First-principles data

| crystal | space group | theory | result | measured |
|---|---|---|---|---|
| U2BaO7 | #141 | DFT-r2SCAN | crystal density 7.84 g/cm3; E_hull (compound itself excluded from the hull) -21 meV per atom; cohesive energy 6.66 eV/atom | - |
| Na2V2B2O9 | R-3 | DFT-r2SCAN | crystal density 2.66 g/cm3; cohesive energy 5.65 eV/atom | - |
| BaGeO3 | P212121 | DFT-r2SCAN | crystal density 5.02 g/cm3; E_hull (compound itself excluded from the hull) 15 meV per atom; cohesive energy 5.37 eV/atom | BaGeO3 (hexagonal): density 4.73 g/cm³ |
| Al4CuP3S2 | #119 | r2SCAN+rVV10 | crystal density 2.79 g/cm3; E_hull (compound itself excluded from the hull) 17 meV per atom; cohesive energy 4.40 eV/atom | - |
| Al2Pt7La3 | #166 | DFT-PBE | crystal density 13.07 g/cm3; E_hull (compound itself excluded from the hull) 13 meV per atom; cohesive energy 5.95 eV/atom; DOS at the Fermi level 0.49 per eV per atom | - |
| Ba4Ti2O7 | C2/m | DFT-r2SCAN | crystal density 5.84 g/cm3; E_hull (compound itself excluded from the hull) 38 meV per atom; cohesive energy 5.94 eV/atom; DOS at the Fermi level 0.12 per eV per atom | - |
| PdNa2Br4 | #14 | r2SCAN+rVV10 | crystal density 4.14 g/cm3; E_hull (compound itself excluded from the hull) 35 meV per atom; cohesive energy 2.97 eV/atom | - |
| CaCo4O5 | Pbcn | r2SCAN+U | crystal density 4.63 g/cm3; E_hull (compound itself excluded from the hull) 42 meV per atom | - |